Simulation summary

sublimation Sn3(Me)6S3(s) → Sn3(Me)6S3(g), P21/c molecular crystal with 8 formula units in the primitive unit cell
functional: PBE0-D4//rev-vdW-DF2
remark: the same calculation in rev-vdW-DF2 missed its lab check on differences between like compounds
sublimation enthalpy ΔH$_{sub}$ at 298 K: 114.7 kJ/mol

sublimation Mn2(C4H14NSi2)4(s) → Mn2(C4H14NSi2)4(g) (C4H14NSi2 has SMILES C[SiH](C)[N-][SiH](C)C), crystal of discrete molecules packed in P$\bar{1}$, 1 f.u. in the primitive cell
functional: r2SCAN-D4//rev-vdW-DF2
remark: the same calculation in rev-vdW-DF2 missed its lab check on differences between like compounds; the crystal's bond lengths may be wrong, to judge by measurements
sublimation enthalpy ΔH$_{sub}$ at 298 K: 148.0 kJ/mol

sublimation 2 Pr(C2H12B2N)3(s) → Pr2B12C12H72N6(g) (C2H12B2N has SMILES [BH3-][N+]([BH3-])(C)C), crystallizing as chains in P21/c, with Z = 4 for the primitive cell
functional: rev-vdW-DF2
remark: this method missed its lab check on differences between like compounds; this functional's sublimation energies depend on the pseudopotentials
sublimation enthalpy ΔH$_{sub}$ at 298 K: 195.0 kJ/mol